Q: What does r2SCAN give for tetragonal AlMoTi4 (space group P4/mmm)?
A: The volumetric mass density is 5.317 g/cm³, the ⟨dNN⟩ is 2.748 angstrom, the lattice constant a is 3.187 angstrom, the c-axis length is 9.667 angstrom and the average distance from the Ti site to its 14 nearest neighbors is 2.958 angstrom.

Task: estimate the r2SCAN result for tetragonal ordered CdS0.8Se0.2 (space group I-4).
Answer: volumetric mass density 4.906 g/cm³, ⟨dNN⟩ 2.556 angstrom, lattice constant a 9.372 angstrom, c-axis length 5.929 angstrom and average distance from the Cd site to its 4 nearest neighbors 2.568 angstrom

Q: What does r2SCAN give for rhombohedral Zn3MgSi2S8 (space group R-3m)?
A: The volumetric mass density is 3.502 g/cm³, the ⟨dNN⟩ is 2.260 angstrom, the lattice constant a is 7.116 angstrom, the c-axis length is 17.29 angstrom, the average distance d_avg from Mg to the 6 nearest atoms is 2.533 angstrom and the average distance d_avg from Zn to the 6 nearest atoms is 2.507 angstrom.

Task: estimate the r2SCAN result for CdMg3Se2STe (space group Cm).
Answer: volumetric mass density 3.782 g/cm³, ⟨dNN⟩ 2.558 angstrom, lattice constant a 8.532 angstrom, cell parameter along the b axis 8.553 angstrom, c-axis length 6.052 angstrom and β angle of the conventional unit cell 90.18 deg

Q: What does r2SCAN+D3(BJ) give for rhombohedral C5As4 (space group R3c)?
A: The volumetric mass density is 2.929 g/cm³, the ⟨dNN⟩ is 1.561 angstrom, the lattice constant a is 10.10 angstrom, the c-axis length is 13.84 angstrom and the avg. 1NN shell distance (As site) is 1.660 angstrom.

Task: estimate the HSE06 result for rhombohedral Ga2CdSiO6 (space group R3).
Answer: volumetric mass density 6.296 g/cm³, ⟨dNN⟩ 1.862 angstrom, lattice constant a 5.020 angstrom, c-axis length 13.63 angstrom and average distance d_avg from Ga to the 6 nearest atoms 2.014 angstrom

Q: What does r2SCAN give for tetragonal Ir2FeMo (space group I-4m2)?
A: The volumetric mass density is 16.47 g/cm³, the ⟨dNN⟩ is 2.673 angstrom, the lattice constant a is 3.784 angstrom, the c-axis length is 7.551 angstrom and the average distance from the Mo site to its 12 nearest neighbors is 2.674 angstrom.

Task: estimate the r2SCAN result for Co3Al2Ge (space group Cmmm).
Answer: volumetric mass density 7.307 g/cm³, ⟨dNN⟩ 2.441 angstrom, lattice constant a 4.011 angstrom, cell parameter along the b axis 12.03 angstrom, c-axis length 2.858 angstrom and average distance from the Al site to its 14 nearest neighbors 2.628 angstrom

Task: estimate the PBEsol result for tetragonal Ti2C (space group P42/mnm).
Answer: volumetric mass density 4.634 g/cm³, ⟨dNN⟩ 2.104 angstrom, lattice constant a 4.984 angstrom, c-axis length 3.109 angstrom and average distance from the Ti site to its 3 nearest neighbors 2.105 angstrom

Q: What does r2SCAN give for AgPS (space group Pnma)?
A: The volumetric mass density is 4.568 g/cm³, the ⟨dNN⟩ is 2.178 angstrom, the lattice constant a is 11.98 angstrom, the cell parameter along the b axis is 3.535 angstrom, the c-axis length is 5.865 angstrom and the average distance from the P site to its 4 nearest neighbors is 2.269 angstrom.

Q: What does r2SCAN give for Pd3Ga2 (space group I4/mmm)?
A: The volumetric mass density is 10.46 g/cm³, the ⟨dNN⟩ is 2.573 angstrom, the lattice constant a is 3.090 angstrom, the c-axis length is 15.25 angstrom and the average distance from the Ga site to its 8 nearest neighbors is 2.620 angstrom.

Task: estimate the r2SCAN result for rhombohedral InSc3Zn2O8 (space group R-3m).
Answer: volumetric mass density 4.993 g/cm³, ⟨dNN⟩ 2.050 angstrom, lattice constant a 6.214 angstrom, c-axis length 15.17 angstrom and average distance from the Sc site to its 6 nearest neighbors 2.115 angstrom

Task: estimate the HSE06 result for In2GaP2As (space group C2).
Answer: volumetric mass density 4.897 g/cm³, ⟨dNN⟩ 2.458 angstrom, lattice constant a 17.43 angstrom, cell parameter along the b axis 5.834 angstrom, c-axis length 5.817 angstrom and β angle of the conventional unit cell 90.14 deg

Q: What does r2SCAN+rVV10 give for monoclinic SnBrI (space group C2/m)?
A: The volumetric mass density is 4.815 g/cm³, the ⟨dNN⟩ is 3.056 angstrom, the lattice constant a is 15.21 angstrom, the cell parameter along the b axis is 4.397 angstrom, the c-axis length is 7.558 angstrom and the β angle of the conventional unit cell is 117.4 deg.

Q: What does r2SCAN give for tetragonal TiSc2Mg (space group P4/mmm)?
A: The volumetric mass density is 3.046 g/cm³, the ⟨dNN⟩ is 3.063 angstrom, the lattice constant a is 3.211 angstrom, the c-axis length is 8.569 angstrom and the average distance from the Ti site to its 12 nearest neighbors is 3.080 angstrom.

Q: What does r2SCAN give for trigonal Be2HgMgTe4 (space group P3m1)?
A: The volumetric mass density is 5.521 g/cm³, the ⟨dNN⟩ is 2.576 angstrom, the lattice constant a is 4.256 angstrom, the c-axis length is 14.45 angstrom and the average distance from the Mg site to its 4 nearest neighbors is 2.733 angstrom.

Task: estimate the r2SCAN+rVV10 result for TiWSe2Te2 (space group P3m1).
Answer: volumetric mass density 7.437 g/cm³, ⟨dNN⟩ 2.615 angstrom, lattice constant a 3.507 angstrom, c-axis length 13.51 angstrom and average distance from the Ti site to its 6 nearest neighbors 2.652 angstrom

Q: What does r2SCAN give for hexagonal Ba2Li2SbAs (space group P-6m2)?
A: The volumetric mass density is 4.526 g/cm³, the ⟨dNN⟩ is 3.006 angstrom, the lattice constant a is 4.774 angstrom, the c-axis length is 9.022 angstrom and the average distance from the Sb site to its 3 nearest neighbors is 2.756 angstrom.

Q: What does r2SCAN give for orthorhombic Al3NiLa4 (space group Pmm2)?
A: The volumetric mass density is 5.205 g/cm³, the ⟨dNN⟩ is 2.795 angstrom, the lattice constant a is 4.396 angstrom, the cell parameter along the b axis is 4.692 angstrom, the c-axis length is 10.75 angstrom and the average distance from the Al site to its 2 nearest neighbors is 2.569 angstrom.

Task: estimate the r2SCAN result for monoclinic CdNaRbO2 (space group C2/m).
Answer: volumetric mass density 4.561 g/cm³, ⟨dNN⟩ 2.292 angstrom, lattice constant a 12.12 angstrom, cell parameter along the b axis 3.862 angstrom, c-axis length 8.005 angstrom and β angle of the conventional unit cell 100.8 deg

Task: estimate the r2SCAN result for Ge3Si4 (space group R-3m).
Answer: volumetric mass density 3.704 g/cm³, ⟨dNN⟩ 2.380 angstrom, lattice constant a 3.912 angstrom, c-axis length 67.03 angstrom and average distance from the Ge site to its 4 nearest neighbors 2.403 angstrom

Task: estimate the PBEsol result for Pt5SiAs (space group P4/mmm).
Answer: volumetric mass density 16.59 g/cm³, ⟨dNN⟩ 2.600 angstrom, lattice constant a 3.894 angstrom, c-axis length 7.119 angstrom and avg. 1NN shell distance (Pt site) 2.712 angstrom

Task: estimate the r2SCAN result for trigonal TlCaO6Br (space group P312).
Answer: volumetric mass density 5.769 g/cm³, ⟨dNN⟩ 1.914 angstrom, lattice constant a 5.358 angstrom, c-axis length 4.867 angstrom and average distance from the Br site to its 6 nearest neighbors 1.798 angstrom

Q: What does r2SCAN give for tetragonal ordered Mg0.75Cd0.25O (space group P4/mmm)?
A: The volumetric mass density is 4.919 g/cm³, the ⟨dNN⟩ is 2.087 angstrom, the lattice constant a is 3.104 angstrom, the c-axis length is 8.734 angstrom and the average distance from the Cd site to its 6 nearest neighbors is 2.242 angstrom.

Q: What does r2SCAN give for HfNb3N4 (space group I4/mmm)?
A: The volumetric mass density is 9.728 g/cm³, the ⟨dNN⟩ is 2.217 angstrom, the lattice constant a is 4.439 angstrom, the c-axis length is 8.892 angstrom and the average distance from the Nb site to its 6 nearest neighbors is 2.222 angstrom.

Q: What does HSE06 give for ZnInAlSe2S2 (space group C2)?
A: The volumetric mass density is 4.140 g/cm³, the ⟨dNN⟩ is 2.346 angstrom, the lattice constant a is 7.917 angstrom, the cell parameter along the b axis is 10.69 angstrom, the c-axis length is 5.681 angstrom and the β angle of the conventional unit cell is 134.3 deg.

Task: estimate the PBEsol result for NaLiNb2O4 (space group P-6m2) (2 + 2 superlattice).
Answer: volumetric mass density 5.745 g/cm³, ⟨dNN⟩ 2.148 angstrom, lattice constant a 2.919 angstrom, c-axis length 21.91 angstrom, average distance d_avg from Li to the 6 nearest atoms 2.117 angstrom and average distance d_avg from Na to the 6 nearest atoms 2.316 angstrom

Task: estimate the r2SCAN result for rhombohedral WNb2C2 (space group R3m).
Answer: volumetric mass density 10.51 g/cm³, ⟨dNN⟩ 2.163 angstrom, lattice constant a 3.114 angstrom, c-axis length 22.22 angstrom and avg. 1NN shell distance (Nb site) 2.223 angstrom

Task: estimate the PBEsol result for MgPb2Zn2S5 (space group R3m).
Answer: volumetric mass density 6.125 g/cm³, ⟨dNN⟩ 2.636 angstrom, lattice constant a 3.787 angstrom, c-axis length 47.79 angstrom and average distance from the Zn site to its 6 nearest neighbors 2.561 angstrom

Task: estimate the r2SCAN result for trigonal CoCa2O3 (space group P-3m1).
Answer: volumetric mass density 4.306 g/cm³, ⟨dNN⟩ 2.266 angstrom, lattice constant a 3.268 angstrom, c-axis length 7.799 angstrom and average distance from the Co site to its 6 nearest neighbors 2.190 angstrom

Q: What does r2SCAN give for monoclinic Ag2RbCs3P2 (space group Pm)?
A: The volumetric mass density is 4.627 g/cm³, the ⟨dNN⟩ is 3.046 angstrom, the lattice constant a is 6.648 angstrom, the cell parameter along the b axis is 6.295 angstrom, the c-axis length is 6.844 angstrom and the β angle of the conventional unit cell is 107.3 deg.

Q: What does r2SCAN give for cubic Zn2LiRu (space group Fm-3m)?
A: The volumetric mass density is 7.519 g/cm³, the ⟨dNN⟩ is 2.578 angstrom, the lattice constant a is 5.953 angstrom and the average distance from the Li site to its 8 nearest neighbors is 2.578 angstrom.